We ran r2SCAN+rVV10 on a bilayer of GaSe-type Ga2SSe (S-Ga-Ga-Se from the bottom) on PtSe2 with its upper layer shifted 5/6 of the cell's long diagonal from AbC CbbC stacking (sites lettered from the bottom, anions in capitals, strained to a common lattice, AbC AccA is at 1/3) (remark: not checked against measurements) and found that its energy relative to AbC AccA stacking is 47.43 meV per unit cell, its spacing of the atomic planes bounding the van der Waals gap is 3.558 Å and its electrostatic potential of the top vacuum region relative to the bottom one is 290.9 mV.